compound, system, method, bond length Cl-Nb [Å], bond length Cl-Ru (to the surface) [Å], height above the adsorbate-free surface's top heavy atom [Å]
uncovered (0001) face of ruthenium, "Cl atom (bonded to Nb, and to Ru of the surface; one of 2 alike) of intact adsorbed NbCl5, adsorbate coverage of 0.99 per nm²", r2SCAN+rVV10, 2.41, 2.42, 2.5